Simulation summary

- amorphous Ta2O5, reaction Ta-O + H2O → Ta-OH + H-O of one molecule with one Ta-O bond, at one 1.92 Å bond picked for a low product, with the attacked Ta bonded to 6 O, and the leaving O to 2 Ta at an angle of 143° to the bond, in the product: r2SCAN+rVV10 (remark: a learned potential made the glass; other bonds change too; the attacked bond doesn't fully break) QTAIM charge of the attacked Ta center 3.03 e, Bader charge on the leaving O atom -1.29 e, atoms-in-molecules (AIM) net charge of the molecule's oxygen -1.30 e, Bader charge q(H) of the transferred atom 0.64 e
- Ta₃N₅ (amorphous), reaction Ta-N + H2O → Ta-OH + H-N of one molecule with one Ta-N bond, at one 2.09 Å bond picked as typical, with the attacked Ta bonded to 5 N, and the leaving N to 4 Ta at angles of 97°, 99° and 148° to the bond, at the transition state: r2SCAN+rVV10 (remark: a learned potential made the glass; other bonds change too; the attacked bond doesn't fully break) QTAIM charge of the attacked Ta center 2.61 e, Bader charge on the leaving N atom -1.65 e, atoms-in-molecules (AIM) net charge of the molecule's oxygen -1.28 e, Bader charge q(H) of the transferred atom 0.54 e